DFT (PBEsol) predicts that Mg3As2 (Pn-3m) (+0.8% biaxial strain in the (001) plane) has a computed band gap of 0.50 eV. Measurements on unstrained Mg3As2 (cubic, Ia-3) find a band gap of 2.6 eV. DFT (PBEsol) gives LiTi2Se4 (Fd-3m) (on the lattice of LiTi2S4) (remark: doubtful) a density of states within about 0.4 eV of the Fermi level of 0.470 states/eV per atom. r2SCAN meta-GGA predicts that zinc-blende GaN ((001) in-plane biaxial strain of +2.4%) has a computed band gap of 1.89 eV. In experiments on unstrained GaN (β, F-43m), the band gap is 3.23 eV (300 K, direct). Stillinger-Weber (force field) gives HgSSeZn (R3m) ((0001) in-plane biaxial strain of +0.5%) an energy relative to the unstrained cell of 0.463 meV/atom and a mean in-plane stress, positive in tension of 0.619 GPa.